Simulation summary

- ScFe4P2 in P4_2/mnm, #136: r2SCAN meta-GGA mass density 6.00 g cm⁻³, E_compound − E_competing phases 19 meV per atom, cohesive energy (E_coh) 4.82 eV/atom, density of states at the Fermi level 0.62 per eV per atom
- FeSc2AlO6 in P-6m2, #187: r²SCAN+U E(trial's own order) − E(lowest order found, collinear or not) 16.5 meV per magnetic atom, non-collinear energy gain ΔE at fixed cell and atomic positions 21.2 meV per magnetic atom, angle between the nearest non-collinear spins 120 °, stabilisation energy of non-collinear magnetic order with respect to the lowest-energy collinear order 16.5 meV per magnetic atom, noncoplanar stabilization energy relative to the most stable coplanar or collinear spin configuration 0.0 meV per magnetic atom, stabilisation of the most favourable collinear or non-collinear magnetic structure with respect to FM 256 meV per magnetic atom
- KGaGeS4 in C2, #5: r²SCAN+rVV10 mass density 2.59 g cm⁻³, E_compound − E_competing phases 48 meV per atom, cohesive energy (E_coh) 3.77 eV/atom
- CaFe2AsN in Cmcm, #63: r2SCAN meta-GGA cell volume per atom 14 Å^3/atom
- L12 DyAl3: r2SCAN meta-GGA elastic shear modulus 72 GPa, elastic modulus (E) 168 GPa
- Sc2BeB5 in R-3m: GGA-PBE net spin moment 0.0 μ_B/atom
- CaCo4O8 in C2/m, #12: r²SCAN+U cell volume per atom 11 Å^3/atom
- TiRh2Be in Fm-3m, #225: the RPA on formation and cohesion (on PBEsol's orbitals) (remark: from hcp Ti) formation energy from exact exchange plus RPA correlation (EXX+RPA) -0.82 eV/atom